HSE06 run on β-Si3N4, vacancy-germanium pair (Vac_N–Ge_Si), charge 0, spin 1/2, on the N site with 3 Si at a mean 1.73 Å, about Cs symmetry, nucleus: N with 3 Si at 1.74 to 1.75 Å, 1.74 Å from the atom with the most spin finished: ¹⁴N principal hyperfine coupling constant (smallest in magnitude) = 11.7 MHz, ¹⁴N A-tensor eigenvalue of intermediate magnitude = 11.9 MHz, largest-magnitude principal value of the ¹⁴N hyperfine tensor = 15.4 MHz, core contribution to A_iso(¹⁴N) = -0.82 MHz
transition-state theory on r2SCAN+rVV10 run on tungsten adatom on silver (111) (remark: this method missed its lab check on barriers; only a scale, as the barrier is under 3 kT) finished: hopping rate per path in the easiest direction at 25 °C = 2.5e+11 s⁻¹, hopping rate per path in the easiest direction at 100 °C = 3.3e+11 s⁻¹, hopping rate per path in the easiest direction at 250 °C = 4.6e+11 s⁻¹, hopping rate per path in the easiest direction at 400 °C = 5.6e+11 s⁻¹
PBE0-D3(BJ)//ωB97X-D3(BJ) run on gas-phase ion-pair formation e⁻ + Ir(OMe)2 → Ir(OMe)⁻ + OCH3⁺ (rearranged) + e⁻ (remark: not checked against measurements; a ground state's spin is unsure) finished: thermodynamic energy threshold E_thr at 0 K = 9.56 eV
rev-vdW-DF2 run on ZnBr adsorbed on Mo(110) finished: total net Bader charge summed over the adsorbate atoms = -0.41 e, adsorption-induced work function change at a coverage of one adsorbate per 1.12 nm² = -0.12 eV, highest harmonic wavenumber of the adsorbate = 185 cm^-1
HSE06 on r2SCAN geometries run on a-InGaZnO4 at a low density of 4.75 g/cm³, In atom (bonded to 5 O; 2.81 Å from the defect) at interstitial H (charge -1; as a hydroxyl; nearest metals Zn at 2.4 Å, Zn at 2.4 Å, Zn at 2.5 Å, Zn at 2.5 Å and Ga at 2.6 Å) (remark: such values missed their lab check, which had only other elements; a learned potential made the glass; it may ionize in a larger cell; metals trap two of the electrons, and in HSE06 such forms are almost never as stable as charge +1; the sign means little, as η is near 1) finished: quadrupole coupling constant C_Q of ¹¹⁵In = -143 MHz
r2SCAN+rVV10 run on wz-GaN:Ca,Hf with 12.5% Ca and 12.5% Hf as percentages of all cation sites, unstressed, disorder represented by a single Ga36Ca6Hf6N48 quasirandom cell finished: Q_Bader(Ga), mean = 1.64 e, Q_Bader(Hf), mean = 2.32 e, Q_Bader(Ca), mean = 1.45 e, Q_Bader(N), mean = -1.70 e
r2SCAN-D4/SMD//B3LYP-D4 with no outer waters run on aqueous conversion of [InF3(H2O)4] (pentagonal bipyramidal, singlet) to [InF3(H2O)2] (trigonal bipyramidal, singlet), liquid water as the balancing species (remark: not checked against measurements) finished: ΔG°(25 °C) = 9.3 kJ mol⁻¹
r2SCAN+rVV10 run on single Sc atom on unsupported 1H-phase WSe2 monolayer with one W atom removed, adsorption site on approach from below (remark: this method missed its lab check) finished: height above the mid-plane of the sheet = -2.65 Å
transition-state theory on r2SCAN+rVV10 run on bare (0001) face of ruthenium, reaction [C4H9S]* + Ru(EtCp)(dmpd) → dmpd* + [C4H9S]Ru(EtCp) (Ru(EtCp)(dmpd) = (2,4-dimethylpentadienyl)(ethylcyclopentadienyl)ruthenium) at a full inhibitor layer of butanethiol (bound by BuSH → C4H9S* + ½ H2; 5.7 per nm²), surface cell area 1.57 nm², p = 10 Pa (remark: not checked against measurements; from a constrained structure, not a true saddle; the final products' energy is unknown; with estimated vibrations) finished: log10 of the net turnover frequency in s⁻¹ at 150 °C, neglecting competing reactions = -78.1, log10 of the net turnover frequency in s⁻¹ at 250 °C, neglecting competing reactions = -63.4, log10 of the net turnover frequency in s⁻¹ at 350 °C, neglecting competing reactions = -53.3
r²SCAN run on a-In–Ga–Zn–O with cation ratio In:Ga:Zn = 1:2:1, O atom (bonded to 2 Ga and 1 Zn; 3.11 Å from the defect) at an O vacancy holding two H (charge +2; as one H on metal and a hydroxyl; the missing O was bonded to 1 Ga and 3 Zn; nearest metals Zn at 1.8 Å, Zn at 1.9 Å, Zn at 2.1 Å, Ga at 2.4 Å and In at 3.4 Å) (remark: not checked against measurements; a learned potential made the glass; without the cell's charged background, about 0.2 eV higher per unit of positive charge; with the core hole its sign may differ) finished: initial-state chemical shift of the O 1s binding energy from its mean in the defect-free film = -0.11 eV, ΔE_B(O 1s, initial state) with respect to the same site in the defect-free cell = 0.53 eV
r2SCAN-D4//PBE0-D3(BJ) run on gas-phase reaction cyclo[C(CH(CH3)2)CH2CH2C(CH3)CHCH] → cyclo[C(C(CH2)(CH3))CH2CH2C(CH3)CHCH] + H2 (remark: not checked against measurements) finished: reaction enthalpy at 298 K = 101.3 kJ mol⁻¹
rev-vdW-DF2//r2SCAN+rVV10 run on adsorbed B2H6 on hydroxylated bixbyite-type Y2O3(111), 3.1 bridging OH/nm², molecular adsorption, coverage 0.52 nm⁻² (remark: not checked against measurements; at best metastable, as a reacted form is lower in r2SCAN+rVV10) finished: adsorption energy (negative if bound) = -0.46 eV
r2SCAN on HSE06 geometries run on ZnO, vacancy-nitrogen pair (Vac_Zn–N_O), +1 charge state, S = 1, near-C1 symmetry finished: total spin population on the N atoms = 0.84 electrons, total spin population on the O atoms = 0.97 electrons, total spin population on the Zn atoms = 0.19 electrons
r2SCAN+rVV10//rev-vdW-DF2 run on CH4 adsorbed on Si-terminated TiSi(210) (axes b < c < a) (remark: the same calculation in rev-vdW-DF2 missed its lab check on binding energies) finished: free energy of adsorption with harmonic vibrational contributions at 200 °C and 10 Pa = 0.68 eV, free energy of adsorption with harmonic vibrational contributions at 300 °C and 10 Pa = 0.87 eV, free energy of adsorption with harmonic vibrational contributions at 400 °C and 10 Pa = 1.05 eV
PBEsol ΔSCF on r2SCAN+rVV10 geometries run on adsorbate-free Cu (111) facet, C atom (bonded to 3 H and Si) of intact adsorbed SiH3Me, adsorbate coverage of 1.14 per nm² (remark: not checked against measurements) finished: core-level C 1s binding-energy shift (relative to C bonded to 3 H and Si in gaseous SiH3Me, after adding the adsorbate-free surface's work function) = -1.56 eV
RPBE run on B2 AgMg (remark: not checked against measurements) finished: Fermi surface area (both spin channels included) = 32.2 Å⁻², Fermi velocity averaged over the Fermi surface = 13.3 ×10⁵ m/s, density of states at the Fermi level = 0.299 states/(eV atom)
r2SCAN+rVV10 run on layered Ruddlesden-Popper perovskite Ca4Zr3O10, under stress-free conditions (remark: not checked against measurements; the Ruddlesden-Popper cell can't hold tilts that may lower it) finished: energy relative to 3 perovskite CaZrO3 + 1 rock-salt CaO = 345.9 meV per formula unit
CCSD(T)//ωB97X-D3(BJ) run on gas-phase dissociative ionization e⁻ + GaMe2(OiPr) → GaMe(OiPr)⁺ + CH3 + 2 e⁻ (remark: not checked against measurements) finished: thermodynamic energy threshold E_thr at 0 K = 9.60 eV
ωB97M-V//ωB97X-D3(BJ) run on gas-phase oxidative addition RhCp + H2O → RhHCp(OH) (remark: this method missed its lab check on activation energies) finished: 298 K activation enthalpy for the singlet channel measured from the separated-reactant asymptote = 38.8 kJ mol⁻¹
ωB97M-V/SMD//B3LYP-D4 run on aqueous cleavage of the Si-O bond of Si(OH)2(O⁻)-OSiH3 (a cluster model of SiO2 in an alkali) by HF with H3O⁺, reactants plus 3 explicit H2O, preformed etchant complex conc. 1 M, associative mechanism (remark: this method missed its lab check) finished: largest free energy barrier at 25 °C measured from the reactants or any preceding minimum = 32.2 kJ mol⁻¹, log10 k (Eyring, per bond, k in s⁻¹, 25 °C, 1 M preassociated etchant) = 7.2
r2SCAN molecular dynamics run on rearranged form of amorphous SiO2 with F, one impact of a neutral 25 eV H atom, incident along the normal, aimed at a point 0.1 Å from the highest Si atom, on a line that passes 0.89 Å from F 0.8 Å above the top and 0.10 Å from Si 0.4 Å below the top, slab at 0 K, depths below the host's highest atom, negative above it (remark: one trajectory, not a mean; a learned potential made the glass) finished: projectile depth after 5.6 fs = -0.27 Å, projectile depth after 6.4 fs = -0.35 Å, projectile depth after 7.4 fs = -0.64 Å, projectile depth after 8.4 fs = -0.94 Å, projectile depth after 9.3 fs = -1.23 Å, projectile depth after 10.3 fs = -1.53 Å
r2SCAN on HSE06 geometries run on cubic diamond (C), vacancy-vacancy pair (Vac_C–Vac_C), charge 0, spin 1, about C2 symmetry, nucleus: C with 3 C at 1.49 to 1.51 Å, 2.73 Å from the atom with the most spin, mean of 2 alike (remark: the ground state is unsure; may be spin-contaminated) finished: spin-up minus spin-down electron count in the atom's Voronoi cell = 0.527 electrons
r²SCAN run on polar orthorhombic HfO2 (space group 29) with cation-site B at 6.25% and compensating O vacancies on 1.56% of the O sublattice, unstressed, disorder represented by a single Hf30B2O63 quasirandom cell finished: mean strain-clamped static permittivity, electronic plus ionic = 21.6, ε_a at fixed strain (static, long axis) = 18.8, ε_22^S (static) = 22.6, static dielectric constant along the polar c axis at fixed strain = 23.3
harmonic transition-state theory on r2SCAN+rVV10//rev-vdW-DF2 run on N loss from CH3C(CH2)(CH3)N* to give CH3C(CH2)CH3* and N* on N-terminated ε-TaN(10-11) (remark: the same calculation in rev-vdW-DF2 missed its lab check on barriers) finished: 200 °C forward rate constant, log10(k/s⁻¹) = 5.6, 300 °C forward rate constant, log10(k/s⁻¹) = 7.0, 400 °C forward rate constant, log10(k/s⁻¹) = 8.0, base-10 logarithm of the per-site reverse rate constant in s⁻¹ at 300 °C and unit coverages = 2.1